* initially bare m-HfO2(-111) after adsorption of 0.8 HCl/nm², surface area of 1.31 nm² per cell: r2SCAN+rVV10 mean Bader charge before modification of surface Hf bonded to 1 Cl of the added atoms 2.69 e, mean net atomic charge (Bader) after modification, surface Hf with 1 added Cl neighbours 2.69 e, mean Hf–O back-bond length before modification, for back bonds that stay intact, surface Hf bonded to 1 of the added Cl 2.098 Å, mean d(Hf–O) of intact back bonds, post-modification, surface Hf with 1 added Cl 2.154 Å
* fluorinated monoclinic ZrO2(-111) (restructured, F-bearing) after a surface uptake of 4.5 HF nm⁻², surface area of 1.33 nm² per cell: r2SCAN+rVV10 (remark: a rebuilt layer, which a real surface needn't reach) mean Bader charge before modification of surface O bonded to 1 H of the added atoms -1.30 e, mean net atomic charge (Bader) after modification, surface O with 1 added H neighbours -1.28 e, mean O–Zr back-bond length before modification, for back bonds that stay intact, surface O bonded to 1 of the added H 2.101 Å, mean d(O–Zr) of intact back bonds, post-modification, surface O with 1 added H 2.124 Å
* a rearranged form of amorphous InGaZnO4 with OH, after adsorbing 6.9 HCl per nm², 1.16 nm² cell: r2SCAN+rVV10 (remark: a rebuilt layer, which a real surface needn't reach; one patch of a glass that a learned potential made) mean Bader charge before modification of surface Zn bonded to 1 Cl of the added atoms 1.34 e, mean net atomic charge (Bader) after modification, surface Zn with 1 added Cl neighbours 1.29 e, mean Zn–O back-bond length before modification, for back bonds that stay intact, surface Zn bonded to 1 of the added Cl 1.989 Å, mean d(Zn–O) of intact back bonds, post-modification, surface Zn with 1 added Cl 1.983 Å
* F-substituted a-Al2O3 (initially bare, 9.9 O nm⁻² replaced, 2 F for each), surface area of 1.11 nm² per cell: r2SCAN+rVV10 (remark: a rebuilt layer, which a real surface needn't reach; one patch of a glass that a learned potential made; the slab may be too thin) mean net Bader charge before modification, lifted surface Al atoms bonded to 4 added F atoms 2.58 e, mean Bader charge after the modification, lifted surface Al bonded to 4 F of the added atoms 2.63 e, average length of the intact Al–O back bonds before surface modification (lifted surface Al bonded to 4 added F) 1.760 Å, mean d(Al–O) of intact back bonds after modification (lifted surface Al bearing 4 added F) 1.802 Å